Calculated properties

Compound, Space group, Case, Theory, Remark, Result
PtTiS2Se2, P3m1, -3% strain applied along the [1-100] axis, r²SCAN, doubtful: so small a gap may close between the k-points, calculated electronic band gap 0.02 eV
CoTe5, P2/m, -, r²SCAN, doubtful, calculated electronic band gap 0.00 eV
CuTiZr2, P4/mmm, -, r²SCAN, -, "elastic stiffness coefficient c13 96.27 GPa; elastic stiffness coefficient c33 151.4 GPa; elastic stiffness coefficient c44 63.36 GPa; Hill-averaged Poisson ratio 0.317; speed of sound (longitudinal, polycrystalline) 5.204 km s⁻¹; polycrystalline transverse sound velocity 2.697 km s⁻¹"
CaRaSeTe, R3m, -, HSE, -, calculated electronic band gap 2.48 eV
SnAg4Co, C2/m, -, r²SCAN, -, net spin moment 0.33 Bohr magnetons per atom
Co7Ge, Fm-3m, -, PBEsol+DMFT, -, largest paramagnetic-state d-shell local moment at long times 0.838 μ_B; largest equal-time local magnetic moment of any d shell 1.656 μ_B; quasiparticle mass enhancement 1/Z 2.126
W2Se3Te, P-6m2, -, HSE06+D3(BJ), -, elastic stiffness coefficient c33 96.08 GPa; elastic stiffness coefficient c44 36.35 GPa; Hill-averaged Poisson ratio 0.175
Ba4ZnCd3Sn4, Imm2, -, r2SCAN+SOC, -, DOS within ~0.4 eV of EF 0.278 states/eV per atom